{"compound": "a shorted capacitor of tetragonal (P4mm) PbZr0.5Ti0.5O3 (001) between Ag(001) electrodes", "system": "16 cation planes thick, ending in (Zr,Ti)O2 below and PbO above, ordered alloy, fcc Ag strained to fit the film, single domain", "method": "RPBE on r²SCAN+rVV10 geometries", "remark": "not checked against measurements; sensitive to the k-mesh; an interface reacted; a band edge may be pinned at the Fermi level", "Δ[(φ_n,top + φ_n,bottom)/2] between polarization states (up − down) [eV]": 0.64}
{"compound": "a shorted capacitor of polar (Pca21) Hf0.5Zr0.5O2 (001) between Ta-ended TaN(111) electrodes", "system": "8 cation planes thick, ordered alloy, rock-salt TaN strained to fit the film, abrupt single-domain model, polarization counted from cubic fluorite, with 1/2 O removed for each outermost cation at its top interface", "method": "r²SCAN+rVV10", "remark": "not checked against measurements; an electrode reconstructed", "Δ[(φ_n,top + φ_n,bottom)/2] between polarization states (up − down) [eV]": -0.79, "energy asymmetry between the polar states, E(P_up) − E(P_down) [J/m²]": 0.14, "first-order offset voltage applied to the top electrode to make P_up and P_down equally stable [V]": -0.13}
{"compound": "a shorted capacitor of polar (Pca21) Hf0.5Zr0.5O2 (001) between Ti-ended TiN(111) electrodes", "system": "8 cation planes thick, ordered alloy, rock-salt TiN strained to fit the film, abrupt single-domain model, polarization counted from cubic fluorite, with 1/2 O removed and 1/2 N added for each outermost cation at its top interface", "method": "TASK on r²SCAN+rVV10 geometries", "remark": "not checked against measurements", "Δ[(φ_n,top + φ_n,bottom)/2] between polarization states (up − down) [eV]": 0.04}
{"compound": "short-circuited W(110)/Pca2_1-Hf0.5Zr0.5O2(001)/W(110) heterostructure", "system": "8 cation planes thick, ordered alloy, bcc W strained to fit the film, abrupt single-domain model, polarization counted from cubic fluorite, with Sr in place of all the outermost cations and 1 O removed for each outermost cation at its top interface", "method": "TASK on r²SCAN+rVV10 geometries", "remark": "not checked against measurements", "Δ[(φ_n,top + φ_n,bottom)/2] between polarization states (up − down) [eV]": 0.70}
{"compound": "TiN/Al0.67Sc0.33N/TiN stack in short circuit ((0001)-oriented wurtzite film, Ti-terminated (111) electrodes)", "system": "8 cation planes thick, ordered alloy with zigzag chains of the rarer cation, rock-salt TiN strained to fit the film, abrupt single-domain model, with Ta in place of the metal of the electrode's first plane at its top interface", "method": "TASK on r²SCAN+rVV10 geometries", "remark": "not checked against measurements; the electrode is strained by up to 5.6%; an electrode reconstructed", "Δ[(φ_n,top + φ_n,bottom)/2] between polarization states (up − down) [eV]": -0.15}
{"compound": "a shorted capacitor of polar (Pca21) ZrO2 (001) between Ti-ended TiN(111) electrodes", "system": "8 cation planes thick, rock-salt TiN strained to fit the film, abrupt single-domain model, polarization counted from cubic fluorite, with 1 O added for each outermost cation at its top interface", "method": "PBEsol on r²SCAN+rVV10 geometries", "remark": "not checked against measurements", "Δ[(φ_n,top + φ_n,bottom)/2] between polarization states (up − down) [eV]": 0.09, "energy asymmetry between the polar states, E(P_up) − E(P_down) [J/m²]": -0.30}
{"compound": "Ru(0001)/w-Al0.67Sc0.33N(0001)/Ru(0001) junction in short circuit", "system": "8 cation planes thick, ordered alloy with zigzag chains of the rarer cation, hcp Ru strained to fit the film, abrupt single-domain model, with 1/3 N removed for each outermost cation at its top interface", "method": "PBEsol on r²SCAN+rVV10 geometries", "remark": "not checked against measurements", "Δ[(φ_n,top + φ_n,bottom)/2] between polarization states (up − down) [eV]": -0.41, "energy asymmetry between the polar states, E(P_up) − E(P_down) [J/m²]": 0.45}
{"compound": "short-circuited Mo(110)/Pca2_1-ZrO2(001)/Mo(110) heterostructure", "system": "8 cation planes thick, bcc Mo strained to fit the film, abrupt single-domain model, polarization counted from cubic fluorite, with 1/2 O added and 1/2 H added for each outermost cation at its top interface", "method": "LDA on r²SCAN+rVV10 geometries", "remark": "not checked against measurements", "Δ[(φ_n,top + φ_n,bottom)/2] between polarization states (up − down) [eV]": 0.06, "energy asymmetry between the polar states, E(P_up) − E(P_down) [J/m²]": -0.15}
{"compound": "(0001)-oriented wurtzite AlN between shorted (111)-oriented platinum electrodes", "system": "8 cation planes thick, fcc Pt strained to fit the film, abrupt single-domain model, with 1 N removed and 1 O added for each outermost cation at its top interface", "method": "r²SCAN+rVV10", "remark": "not checked against measurements; an electrode reconstructed", "Δ[(φ_n,top + φ_n,bottom)/2] between polarization states (up − down) [eV]": -1.07, "energy asymmetry between the polar states, E(P_up) − E(P_down) [J/m²]": 1.36, "first-order offset voltage applied to the top electrode to make P_up and P_down equally stable [V]": -0.52}